Simulation summary

When the (11-20) surface of La6RhCo2 (P-31m) (10.4 Å film) is calculated with PBEsol, the work function is 2.65 eV.
When the (11-20) surface of Au2SnSb (R-3m) (6.1 Å film) is calculated with r2SCAN, the work function is 4.70 eV.
We ran HSE06 on a (001) slab of ScZr2Fe (approximately 8 Å thick, indexed in the ordered unit cell, with Mn on the outermost Fe sites) and found that its work function is 3.49 eV.
When the (001) face of ScNbB3 (Cmcm) (7.8-Å-thick slab) is calculated with HSE06, the work function is 3.82 eV.
When the (100) surface of Pt2CuZn (I4/mmm) (5.9 Å film) is calculated with HSE06, the work function is 4.98 eV.
We ran LDA on the (100) face of TiPt8 (I4/mmm) (16.6-Å-thick slab) and found that its work function is 5.44 eV.
When the (11-20) surface of Zr2S3 (R-3) (12.3 Å film) is calculated with LDA, the work function is 4.78 eV.
We ran HSE06 on the (010) face of SrZnSn2 (P2_1/m) (9.0-Å-thick slab) and found that its work function is 3.85 eV.
When the (110) face of PdNi2Sn4 (C2/m) (7.8-Å-thick slab) is calculated with r²SCAN+SOC, the work function is 4.62 eV.
We ran HSE06 on the (10-10) surface of TaMnGe (P-62m) (5.6 Å film) (remark: doubtful) and found that its work function is 4.46 eV.
We ran HSE06 on the (100) surface of InGa2Sn (P4/nmm) (4.9 Å film) and found that its work function is 4.35 eV.
When the (001) face of Ti2Rh3 (I4/mmm) (7.5-Å-thick slab) is calculated with HSE06, the work function is 4.19 eV.
We ran HSE12 on a nanosheet of Ni5SiSe2 and found that its work function is 5.04 eV.
We ran AM05 on the (100) surface of Rb2VCl3F (Immm) (6.3 Å film) (remark: not the ground state) and found that its work function is 2.01 eV.
When the (101) face of Cu2SiSe4 (I-42m) (9.5-Å-thick slab) is calculated with r²SCAN+SOC, the work function is 5.67 eV.
We ran r²SCAN+D3(BJ)+SOC on the (110) face of RhAuCuZn (F-43m) (10.6-Å-thick slab) and found that its work function is 4.86 eV.
We ran r2SCAN on the (001) face of Sc4FeTe (C2/c) (7.6-Å-thick slab) and found that its work function is 3.09 eV.
When a (100) slab of V3C (~8 Å thick) is calculated with r2SCAN, the work function is 4.41 eV.
We ran r2SCAN on the (010) face of IrNi5Zn6 (Cmmm) (6.1-Å-thick slab) and found that its work function is 4.73 eV.
When the (110) face of LaZrPd2 (P4/mmm) (9.5-Å-thick slab) is calculated with r²SCAN+rVV10, the work function is 3.15 eV.
When a (001) slab of LaPdIn2 (approximately 11 Å thick, with Cd on the outermost In sites) is calculated with HISS, the work function is 3.86 eV.
When a nanosheet of InSb2Te4 (R-3m) (1-layer-thick film) is calculated with LDA, the work function is 4.83 eV.
When the (110) face of Pd2NiAu3Sn6 (C2/m) (12.1-Å-thick slab) is calculated with HSE06, the work function is 4.40 eV.
We ran r2SCAN on the (101) face of Ti4VGe3 (I4/mcm) (11.1-Å-thick slab) and found that its work function is 3.85 eV.
When the (10-10) face of Au2Cu (P-62m) (19.5-Å-thick slab) is calculated with vdW-DF3-opt1, the work function is 5.18 eV.
We ran r2SCAN on the (010) face of Ti6WAl5 (Cmmm) (12.3-Å-thick slab) and found that its work function is 4.38 eV.
When the (110) face of TiPdZn2 (F-43m) (4.3-Å-thick slab) is calculated with r²SCAN+SOC, the work function is 4.41 eV.
We ran HSE06 on the (100) face of ordered Sb2Se0.5Te2.5 (Imm2) (8.7-Å-thick slab) and found that its work function is 4.16 eV.
We ran HSE06 on the (0001) face of Cu3In (P6_3/mmc) (6.4-Å-thick slab) and found that its work function is 4.56 eV.
When the (001) face of Pt4Sn (Imma) (14.7-Å-thick slab) is calculated with PBEsol, the work function is 4.98 eV.
We ran SG4 on the (110) face of Ca2MgAu (P4/mmm) (5.1-Å-thick slab) and found that its work function is 2.61 eV.
When the (110) face of ScPd5Zn4 (P4/mmm) (9.0-Å-thick slab) is calculated with PBEsol, the work function is 4.48 eV.